Computed values

An O atom (bonded to 1 In and 2 Zn; to 1 In, 1 Ga and 2 Zn without the defect; 3.49 Å from the defect) at interstitial H (charge +1; as a hydroxyl; nearest metals Ga at 2.4 Å, Zn at 2.6 Å, Ga at 2.6 Å, Ga at 3.1 Å and Zn at 3.1 Å) in non-crystalline InGaZnO₄ was studied in LAK on r2SCAN geometries (remark: such values missed their lab check; a learned potential made the glass; the sign means little, as η is near 1), where its ¹⁷O C_Q equals -2.47 MHz.